1. amorphous InGaZnO4 (cooled at 270 K/ps), O atom (bonded to 4 In at 2.18 to 2.27 Å), defect-free, quenched sample 3: LAK on r²SCAN geometries (remark: such values missed their lab check; a learned potential made the glass) C_Q (e²qQ/h) of ¹⁷O -3.36 MHz